First-principles data

harmonic transition-state theory on optB88-vdW//rev-vdW-DF2 predicts that the reaction RuCl* + H* → Ru* + HCl* on Ru/Si-terminated CsCl-type RuSi(110) (remark: the same calculation in rev-vdW-DF2 missed its lab check on barriers) has a log10 of the forward rate constant in s⁻¹ (200 °C, per site at unit coverages) of -3.1, a log10 of the forward rate constant in s⁻¹ (300 °C, per site at unit coverages) of -0.2, a log10 of the forward rate constant in s⁻¹ (400 °C, per site at unit coverages) of 1.8 and a log10 of the backward rate constant in s⁻¹ (300 °C, per site at unit coverages) of 12.9.
ωB97M-V//ωB97X-D3(BJ) predicts that the gas-phase ion-pair formation e⁻ + BCpCl2 → BCpCl⁺ + Cl⁻ + e⁻ (remark: not checked against measurements) has a thermochemical threshold energy at 0 K of 6.32 eV.
r2SCAN+rVV10 gives the band of the bend of H bonded to Ge and Si (the higher in wavenumber of 2 such; one mode per cell) at the reacting site after the step SiH3* → SiH* + H2(g) (at two bonded surface atoms (Ge-SiH3 and Ge-H)) on otherwise hydrogen-covered germanium (110) face (1.4 nm² per periodic cell) (remark: the product may have lower forms) a harmonic wavenumber of 849 cm-1 and a harmonic wavenumber with D in place of H of 601 cm-1.
RPBE ΔSCF on r2SCAN+rVV10 geometries gives a Ru atom (in C12H13Ru; bonded to 8 C, and to 3 Ru of the surface) of reacted (benzene)(1,3-cyclohexadiene)ruthenium (split into C12H13Ru (on Ru) and H (on Ru)) on clean Ru(0001) surface (areal coverage of 0.99 per square nanometer) (remark: not checked against measurements; other products may be lower; less sure for a transition metal in a compound) a core-level Ru 3d5/2 binding-energy shift (relative to Ru bonded to 10 C in gaseous Ru(C6H6)(chd), after adding the adsorbate-free surface's work function) of -0.33 eV.
r2SCAN+rVV10 predicts that the reaction [C2H5O]* + Hf(NMe2)4 → NMe2* + [C2H5O]Hf(NMe2)3 (Hf(NMe2)4 = tetrakis(dimethylamido)hafnium) at a full inhibitor layer of ethanol (bound by EtOH + OH* → C2H5O* + H2O; 3.4 per nm²), less one molecule per cell, on amorphous MoO3, OH coverage 4.1 nm⁻² (native MoOx model) (in-plane cell area 1.46 nm²) (remark: not checked against measurements; one patch of a glass that a learned potential made) has a reaction energy (from the separated reactants to the adsorbed products) of -2.23 eV and a reaction energy (from the separated reactants to the separated products) of -0.75 eV.
PBEsol ΔSCF on r2SCAN+rVV10 geometries predicts that a surface Zr atom (bonded to 6 O, and to B of the adsorbate; 1.5 Å below the adsorbate-free surface's top heavy atom) beside reacted B2H6 (rearranged) on hydroxylated monoclinic ZrO2(-111), with 4.5 bridging OH per nm² (coverage 0.75 per nm²) (remark: its lab check passed, but had no case like this; other products may be lower; less sure for a transition metal in a compound) has a core-level Zr 3d5/2 binding-energy shift (relative to the substrate's own line) of 0.27 eV.
r²SCAN predicts that the negative Frank partial dislocation in GaSb (gallium(III) antimonide) [F-43m, no. 216] (partial with b = 1/3⟨111⟩ bounding a (111) stacking fault, ξ ∥ ⟨110⟩, lowest-energy core of those found, dipole supercell with cores 18 Å apart) (remark: not checked against measurements) has a shortest Ga-Sb bond (at the Sb core) of 2.60 Å, a longest Ga-Sb bond (at the Sb core) of 2.86 Å, a shortest Sb-Sb bond (at the Sb core) of 2.92 Å and a longest Sb-Sb bond (at the Sb core) of 3.25 Å.
rev-vdW-DF2 gives Al(CH3)ClF/RhAl(110) with mixed Al/Rh termination (remark: some starts fell apart, so it may be short-lived) a shortest bond from adsorbate Al to surface Rh of 2.48 Å, a shortest bond from adsorbate Al to surface Al of 2.85 Å, a shortest bond from adsorbate Cl to surface Rh of 2.56 Å, a shortest bond from adsorbate F to surface Al of 1.89 Å, a Al-C bond length within the adsorbate of 1.95 Å and a C-H bond length within the adsorbate of 1.10 Å.
TASK on r2SCAN geometries gives Ga-doped ZnO (P63mc, 1.39% of Zn sites substituted, 5.9×10²⁰ cm⁻³) (periodically repeated neutral dopants, lattice constants fixed at the undoped r2SCAN values, no SOC) (remark: the same calculation in HSE06 missed its lab check) a theoretical change in the band gap on doping (between the host-like band edges) of -0.048 eV.
ωB97M-V/SMD//B3LYP-D4 gives Al–O bond cleavage in the aluminum silicate cluster model Al(OH)2(H2O)–OSi(OH)3 by aqueous H2O2 with the reagent's O–O bond left intact (3 additional explicit water molecules, 1 M etchant, pathway in which the metal first binds the incoming group) (remark: this method missed its lab check; the metal has fewer neighbors than in many solids, so may react far more easily than its film; the metal may hold too few waters; ωB97M-V's barriers on metals are below measured ones; forms with a further bridge, which can be much lower, were left out) a Gibbs energy barrier at 25 °C (largest rise from the reactants or any minimum reached first) of 57.4 kJ/mol and a log10 of the Eyring rate per bond in s⁻¹ (25 °C, 1 mol/L of etchant) of 2.7.
r2SCAN on r2SCAN+rVV10 geometries predicts that intact adsorbed Si2Cl6 on clean Rh(111) surface (areal coverage of 1.01 per square nanometer) (remark: at best metastable, as a reacted form is lower) has a work function with the adsorbate of 4.51 eV.
r2SCAN + Boltzmann transport with a constant mean free path predicts that Hg3NbF6 [P-31m, no. 162] (at the r2SCAN equilibrium geometry) (remark: this method missed its lab check; without dispersion, so weakly bound layers or chains may lie too far apart; the mean Hall coefficient's sign depends on the scattering that is assumed; may not be converged; so anisotropic that a polycrystal's value can lie far from the mean; numerically unsure, as it hardly conducts in one direction) has an ordinary weak-field Hall coefficient at 295 K (negative if electron-like) (field along a) of -2.49 ×10⁻¹⁰ m³/C, an ordinary weak-field Hall coefficient at 295 K (negative if electron-like) (field along c) of -2.15 ×10⁻¹⁰ m³/C and an ordinary weak-field Hall coefficient at 295 K (negative if electron-like) (averaged over directions) of -2.37 ×10⁻¹⁰ m³/C.
r2SCAN+rVV10 gives wurtzite GaN with 50% Er on the cation sublattice (fully relaxed, one Ga24Er24N48 SQS, uniform switching through the layered hexagonal (P6_3/mmc) structure) (remark: this method missed its lab check; real films switch at far lower fields) an intrinsic coercive field from the path's steepest slope (forward) of 13.2 MV/cm and an intrinsic coercive field from the path's steepest slope (backward) of 13.5 MV/cm.
r2SCAN+rVV10 gives a cluster of 4 In atoms on the 2×1-reconstructed Si(100) surface with one H adsorbed on each dimer atom (remark: this method missed its lab check; reactions weren't searched for, so a lower one may exist) an energy of a form that breaks surface bonds, relative to the lowest intact form of -0.35 eV.
LC-ωPBE-D3(BJ)/SMD//B3LYP-D4 gives the aqueous oxidation of the Si-Ge bond of Si(SiH3)2(OH)-GeH3 (a cluster model of SiGe) by H2O2 (3 further explicit waters, etchant at 1 mol/L, multistep oxidation) (remark: this method missed its lab check; ωB97M-V's barriers for Ge and SiGe are far above those from measured etch rates) a Gibbs energy barrier at 25 °C (largest rise from the reactants or any minimum reached first) of 109.9 kJ/mol and a log10 of the Eyring rate per bond in s⁻¹ (25 °C, 1 mol/L of etchant) of -6.5.
PBE0-D3(BJ)//ωB97X-D3(BJ) predicts that the gas-phase ion-pair formation e⁻ + NEt2 → CH3CH2NCH2⁺ + CH3⁻ + e⁻ (parent molecule: diethylaminyl radical) (remark: not checked against measurements) has a thermochemical threshold energy at 0 K of 9.91 eV.
r2SCAN+rVV10 gives the reaction H* + H* → H2(g) (recombinative desorption) at the two atoms of one dimer (Si-H and Si-H) on Si0.75Ge0.25(001)-2×1:H (in-plane supercell area 2.41 nm²) (remark: one random arrangement of the alloy) a H-H distance at the transition state (a bond that the reaction forms) of 0.96 Å, a Si-H distance at the transition state (a bond that the reaction breaks, shorter of two) of 1.69 Å, a Si-H distance at the transition state (a bond that the reaction breaks, longer of two) of 2.12 Å and a lower bound on the transition state's imaginary frequency of 845 cm-1.
transition-state theory on r2SCAN+rVV10 predicts that the reaction MoO2Br2 → MoO2Br2(HO)* (in which the surface's Si-O bond parts, with what it took from the surface in brackets) on β-Si3N4(0001) with 6.0 OH and 6.0 NH per nm² (1.50 nm² cell, gas at 10 Pa) (remark: this method missed its lab check on sticking probabilities; the product can fall back, so it assumes a further step that takes 1 s; the slab has a lower form; with estimated vibrations) has a log10 of the net rate per site in s⁻¹, ignoring competing reactions (150 °C) of -9.5, a log10 of the net rate per site in s⁻¹, ignoring competing reactions (250 °C) of -8.1, a log10 of the net rate per site in s⁻¹, ignoring competing reactions (350 °C) of -8.7 and a log10 of the net rate per site in s⁻¹, ignoring competing reactions (450 °C) of -9.3.
PBEsol ΔSCF on r2SCAN geometries gives a Hg substitutional on Al in α-aluminum(III) oxide (charge -1, atom: O with 3 Al at 1.80 to 1.91 Å, 2.5 Å from the defect) (remark: such values missed their lab check) a core-level O 1s binding-energy shift (relative to the perfect crystal) of -1.18 eV.
DFT-LDA predicts that a rutile TiO2 supercell (8 formula units) containing 1 interstitial Li plus 1 In substituting for Ti (most stable of the configurations tested, unstressed P1 structure, axes as in ideal rutile with a ≤ b) (remark: not checked against measurements; functionals disagree on how polar it is; undoped rutile TiO2 comes out much too soft; includes local shifts around the defects) has a mean polar displacement of Ti along a of 0.008 Å, a mean polar displacement of Ti along b of 0.018 Å and a mean polar displacement of Ti along c of 0.006 Å.
transition-state theory on rev-vdW-DF2//r2SCAN+rVV10 predicts that the reaction CoCp(CO)2 → Co(C5H5)(CO)* + CO (CoCp(CO)2 = dicarbonyl(cyclopentadienyl)cobalt) at a full inhibitor layer of bis(dimethylamino)dimethylsilane (bound by SiMe2(NMe2)2 + H* → SiC4H12N* + C2H7N; 0.7 per nm²) on methylated a-SiO2 (SiOCH model) with 2.8 Si-CH3 and 1.4 OH per nm² (10 Pa gas pressure, 1.45 nm² cell) (remark: not checked against measurements; one patch of a glass that a learned potential made; the slab may have a lower form; with estimated vibrations) has a log10 of the rate constant of the reaction from the adsorbed state in s⁻¹ (250 °C) of -12.3.
ωB97M-V//ωB97X-D3(BJ) gives gaseous ZnCl(NiPr2) (name: chloro(diisopropylamido)zinc) a N 2p share of the orbital emptied by vertical ionization of 75 %, a C 2p share of the orbital emptied by vertical ionization of 9 %, a H 1s share of the orbital emptied by vertical ionization of 9 % and a root-mean-square radius of the orbital emptied by vertical ionization of 1.6 Å.
HSE predicts that an O vacancy with added 2 F near the interface of amorphous HfO2 on amorphous SiO2 (0.3 Å into the amorphous HfO2 from interface 1) (remark: one site in one model) has a net spin moment (charge state 0) of 0.00 μB.
harmonic transition-state theory on optB88-vdW//rev-vdW-DF2 gives loss of a C atom from CNH* to the Mo(321) surface, leaving NH* + C* (remark: the same calculation in rev-vdW-DF2 missed its lab check on barriers) a log10 of the forward rate constant in s⁻¹ (200 °C) of 4.9, a log10 of the forward rate constant in s⁻¹ (300 °C) of 6.4, a log10 of the forward rate constant in s⁻¹ (400 °C) of 7.4 and a log10 of the backward rate constant in s⁻¹ (300 °C, per site at unit coverages) of -0.7.